Calculated properties

CO2* decomposition into CO* and O* on iridium (211) precovered with 7.3 CO nm⁻², 1.09 nm² cell
functional: optB88-vdW//rev-vdW-DF2
remark: the same calculation in rev-vdW-DF2 missed its lab check on clean surfaces' barriers; the layer rearranges into a higher form than its reference, and a lower one may exist; the layer has a lower arrangement that the search missed; the barrier may be too high, as the path starts above the reactants' lowest state; counts from the reactant's rearranged layer
E_a,rev (from separately adsorbed products): 1.64 eV